First-principles data

With DFT (r2SCAN), we obtain for monoclinic PbHg<sub>4</sub>S<sub>3</sub>Se<sub>2</sub> (space group C2/m) (on the lattice of PbCd4S3Se2) a mean distance to the closest neighbouring atom of 2.767 angstrom and an average of the 6 shortest interatomic distances from the Hg site of 2.806 angstrom.

Calculations on orthorhombic Mo<sub>7</sub>Al (space group Cmmm) with DFT (PBEsol) yield a lowest q = 0 optical phonon frequency ν<sub>opt</sub> (minus sign if imaginary) of 137.7 cm-1, an electron-phonon mass enhancement parameter λ of 0.459 and an electron MFP at 300 K of 4.779 nm.

Calculations on orthorhombic FrCs<sub>3</sub>Br<sub>4</sub> (space group Cmmm) with PET-MAD-S 1.6 (machine-learned potential) (remark: without LO-TO splitting) yield a highest Γ-point phonon frequency of 71 cm-1.

With MACE-MPA-0 (machine-learned potential), we obtain for orthorhombic Ba<sub>2</sub>Tl<sub>2</sub>O<sub>5</sub> (space group Ima2) a heat of formation of -1.72 eV atom⁻¹.

With hybrid DFT (HSE06), we obtain for Zr3IrRhNiAl3 (space group P-6) a heat of formation of -0.95 eV atom⁻¹.

Calculations on orthorhombic CaNiS<sub>2</sub> (space group Cmcm) with DFT (PBEsol) yield an atomic volume of 19.1 Å³ per atom.

With DFT (PBEsol), we obtain for orthorhombic Zn<sub>2</sub>ZrO<sub>4</sub> (space group Pbam) a heat of formation of -2.25 eV atom⁻¹.

With PET-OMAD-S (machine-learned potential), we obtain for tetragonal ScGaAlN<sub>3</sub> (space group I4mm) a C44 of 185.3 GPa, a Poisson's ratio from the Hill-averaged bulk and shear moduli of 0.216, an aggregate compressional wave velocity V<sub>P</sub> of 8.892 km/s, an isotropic aggregate V<sub>S</sub> of 5.352 km/s and a θ<sub>D</sub>^el of 824.9 K.

With vdW-DF-cx, we obtain for tetragonal VCu<sub>2</sub>Zn (space group P4/mmm) an electronic density of states near the Fermi level (within about 0.2 eV) of 0.701 states/eV per atom and a mean magnitude of the group velocity on the Fermi surface of 4.365 10⁵ m/s.

Calculations on Sr2MoO5 (space group C2) (at 6 GPa) with hybrid DFT (HSE06) (remark: without LO-TO splitting) yield a highest Γ-point phonon frequency of 864 cm-1.

Calculations on monoclinic CsCdHgGaSe<sub>4</sub> (space group C2) with DFT-LDA (remark: doubtful: it includes the strain energy of another functional's geometry) yield a heat of formation of -0.57 eV atom⁻¹.

With PET-OMAD-S (machine-learned potential), we obtain for GaAl7N4P4 (space group R3m) (remark: without LO-TO splitting) a highest Γ-point phonon frequency of 731 cm-1.

With DFT (r2SCAN), we obtain for tetragonal ordered Ga<sub>0.2</sub>Al<sub>0.8</sub>N (space group I-4) (at 5 GPa) a relative volume variation of -2.262 %.

Calculations on TaWIr10 (space group C2/m) with vdW-DF-C09 yield an electronic density of states near the Fermi level (within about 0.4 eV) of 0.644 states/eV per atom.

Calculations on tetragonal ScTiP<sub>2</sub> (space group P4/mmm) with DFT-LDA yield a heat of formation of -1.39 eV atom⁻¹.

With DFT (PBEsol), we obtain for Pb3Sn2SeTe4 (space group R-3m) (+1.6% biaxial strain in the (11-20) plane) (remark: without LO-TO splitting) a highest Γ-point phonon frequency of 133 cm-1.